Calculations on SrAgZnSi2 (space group I-4m2, No. 119) with SevenNet-l3i5 (machine-learned potential) yield an atomic volume of 19.8 Å^3/atom.